Crystal, Case, Functional, Remark, Result
the gas-phase silylation HfF4 + SiHCl3 → Hf(SiCl3)F3 + HF, -, transition-state theory with Eckart tunneling on r²SCAN-D4//ωB97X-D3(BJ), not checked against measurements, log10 k_HPL at 100 °C (k in cm³/molecule/s) -40.6; log10 k_HPL at 200 °C (k in cm³/molecule/s) -34.8; log10 k_HPL at 300 °C (k in cm³/molecule/s) -31.1; log10 k_HPL at 400 °C (k in cm³/molecule/s) -28.6
a-In-Ga-O (cation ratio In:Ga = 3:1), "O atom (bonded to 4 In; 2.83 Å from the defect) at an O vacancy (charge +2; the missing O was bonded to 3 In and 1 Ga; nearest metals In at 2.2 Å, Ga at 2.2 Å, In at 2.3 Å, In at 2.5 Å and In at 3.3 Å)", HSE06 on r²SCAN geometries, such values missed their lab check; a learned potential made the glass; the structure isn't a minimum in HSE06, ¹⁷O C_Q 2.31 MHz